DFT results

At the optB88-vdW//rev-vdW-DF2 level, the CH$_2$CH(CH)O* + O* → CHCH(CH)O* + OH* step on the (100) surface of Ir (remark: not checked against measurements) shows a reaction energy at infinite separation of the adsorbed species of -0.01 eV.
At the rev-vdW-DF2 level, BH2 adsorbed on Mo(110) precovered with 2.3 acac per nm² (1.75 nm² cell, acac: acetylacetonate) (remark: this method missed its lab check on clean surfaces; the layer rearranges into a higher form than its reference, and a lower one may exist; the layer has a lower arrangement that the search missed) shows a formation energy with BH$_3$(g) and H$_2$(g) as reference states of -2.28 eV.
At the hybrid DFT (HSE06) level, the oxygen-oxygen pair ($\mathrm{O_{N}}$–$\mathrm{O_{N}}$) in wurtzite aluminium nitride (P6$_3$mc, hexagonal) (charge -1, spin 1/2, about C1 symmetry, nucleus: Al with 1 O at 1.91 Å and 3 N at 1.93 to 1.98 Å, with the most spin) (remark: this charge is never the stable one; the isotropic part lacks core polarization) shows a principal ²⁷Al hyperfine coupling of smallest magnitude of 193 MHz, an aluminum-27 A-tensor principal value ranked second by magnitude of 193 MHz and a largest-magnitude principal component of A(²⁷Al) of 239 MHz.
According to DD-RSH-CAM, Sn on Zr's site in ZrO2 (Pca21) (remark: a further charge may be stable) has a highest stable defect charge state of 0.00 e and a lowest charge state that is stable of -2 e.
According to r2SCAN+rVV10, InMe3 adsorbed on fluorinated anatase TiO2(001), with 4.7 terminal F per nm² (coverage 0.78 per nm², intact) (remark: the real surface's reconstruction is left out; a bond of the surface opens) has a shortest In_ads–F_surf bond distance of 2.22 Å, a shortest C_ads–Ti_surf bond distance of 2.15 Å and a largest change in In-C bond length on adsorption of 0.373 Å.
According to ωB97X-D3(BJ), the transition state of the gas-phase protolysis Rh(C2H4)2(acac) + HBr → Rh(C2H4)2Br + Hacac (singlet path; Hacac: acetylacetone (enol), acac: acetylacetonate) has an unsigned imaginary frequency ν$_i$ of 516 1/cm and a sum of Hirshfeld charges on the atoms of the first reactant of 0.25 e.
At the DFT (r2SCAN) level, a single Co interstitial in densified amorphous SiO$_2$ (charge -1, Fermi level at mid-gap, mean over cells' lowest sites) (remark: not checked against measurements; the glass is a bond-switching model) shows a dissolution energy relative to bulk Co of 4.67 eV and a formation energy with μ_Co set to the energy of an isolated Co atom of 0.04 eV.
At the RPBE//r2SCAN+rVV10 level, the removal of one surface atom as SiCl4(g) on Si(111)-(2×2) with adatoms and rest atoms and 7.8 HCl nm⁻² adsorbed on the initially clean surface (1.53 nm² cell) (remark: not checked against measurements; a rebuilt layer, which a real surface needn't reach; an upper bound) shows an energy cost of removal at the easiest site found, with any ligands abstracted from the surface of 0.05 eV.
According to HSE06 on r2SCAN+rVV10 geometries, 1L-PtS$_2$ on polar 1L-Ga$_2$Te$_3$ (α-In$_2$Se$_3$ type) (2×2 on √3×√3 cells, rotated by 30°, the polar layer strained to fit, as the polar layer's dipole switches from away from PtS2 to toward it) (remark: not checked against measurements) has a change in ΔE$_C$ (E$_C$ of PtS$_2$ minus E$_C$ of the polar layer) of -0.950 eV and a variation of the average electric potential at the PtS$_2$ atomic positions, measured from the corresponding polar-layer average of 0.883 V.
At the HSE06 on r2SCAN geometries level, an O atom (bonded to 2 In and 1 Ga; to 3 In and 1 Ga without the defect; 1.72 Å from the defect) at interstitial H (charge -1; as a hydroxyl; nearest metals Ga at 2.4 Å, In at 2.6 Å, Ga at 2.8 Å, In at 3.0 Å and In at 3.1 Å) in non-crystalline In-Ga oxide of metal composition In:Ga = 2:1 (remark: such values missed their lab check; a learned potential made the glass; metals trap two of the electrons, and in HSE06 such forms are almost never as stable as charge +1) shows a C_Q (e²qQ/h) of ¹⁷O of 3.62 MHz.
At the r2SCAN+rVV10 level, the SrVO$_3$(001)/BaTiO$_3$(001)/SrRuO$_3$(001) stack, listed top to bottom, with both electrodes SrO-terminated and tetragonal P4mm BaTiO$_3$, short-circuited (17 cation planes thick, ending in TiO2, cubic perovskite SrRuO3 and cubic perovskite SrVO3 strained to fit the film, abrupt single-domain model, polarized away from the top interface, reached by spontaneous reversal from the opposite polarity) (remark: not checked against measurements; a band edge is near the Fermi level in r2SCAN+rVV10, so carriers may spill into the film) shows a zero-field polarization P$_z$ of the local structure in the middle of the film of 30.5 μC/cm².
According to hybrid DFT (HSE06), Si_Ga near the interface of the Si$_3$N$_4$-capped polar faces of Al$_{0.25}$Ga$_{0.75}$N (5.8 Å into the Al0.25Ga0.75N from interface 1, the metal face, (0001), of Al0.25Ga0.75N against Si3N4, at a site bonded to 4 N) (remark: one site in one model) has a total spin magnetic moment (q = +1) of 0.00 μ_B, a length of the shortest bond formed by the Si atom, with N, charge state +1 of 1.782 Å and an IAO partial charge on Si (charge state +1) of 1.44 e.
At the r2SCAN+rVV10 level, a ferroelectric Pca2_1 Hf$_{0.5}$Zr$_{0.5}$O$_2$(001) film sandwiched between Ti-terminated TiN(111) electrodes under short-circuit conditions (8 cation planes thick, ordered alloy, rock-salt TiN strained to fit the film, abrupt single-domain model, polarization counted from cubic fluorite, with Ta in place of the metal of the electrode's first plane at its top interface, polarized away from the top interface, at the interface that the polarization points away from) (remark: not checked against measurements; the film became distorted at an interface) shows a density of atomic contacts across the interface between film-side Hf and electrode-side Ta of 13.9 per nm², a smallest interatomic separation between film-side Hf and electrode-side Ta of 3.00 Å and an average Hf(film)–Ta(electrode) contact distance of 3.54 Å.
At the DFT (r2SCAN) level, a Si dangling bond (backed by two O and one Si) with added SH near the interface of SiO2 on Si0.75Ge0.25(110) strained to Si (1.4 Å into the amorphous SiO2 from interface 1) (remark: one site in one model; the site was built around H, so may be tight; a lower structure may be missing; its depth differs with its charge; not checked against measurements) shows a passivation reaction energy (negative if exothermic) exchanging atoms with orthorhombic S8 and H2 molecules (Fermi level at mid-gap of Si0.75Ge0.25) of -1.68 eV and a reaction energy of passivation by H$_2$S with 1/2 H$_2$ released (negative if exothermic), E$_F$ at mid-gap of Si$_{0.75}$Ge$_{0.25}$ of -1.39 eV.
According to rev-vdW-DF2, a supported Sb_5 cluster on 1L PtSe$_2$ (1T polytype) (unreacted with the surface) (remark: the same calculation in r2SCAN+rVV10 missed its lab check; the flat form isn't level) has an energy difference between heaped or upright and flat-lying structures (former minus latter) of -0.80 eV.
According to hybrid DFT (HSE06), V_In near the interface of coherently strained In$_{0.5}$Ga$_{0.5}$As on InP(001) (0.8 Å into the InP from interface 1, at a site bonded to 2 As + 2 P) (remark: one site in one model; one charge is only metastable; the defect moves or rebonds away from this site; not converged with the cell's size; this method missed its lab check; includes rebonding) has a vertical charge transition level above the In$_{0.5}$Ga$_{0.5}$As VBM (charge 0 → +1) of 0.35 eV, an ionic relaxation energy in charge state +1 after a vertical transition from charge state 0 of 0.46 eV and a total mass-weighted displacement, +1/0 of 29.5 amu^½ Å.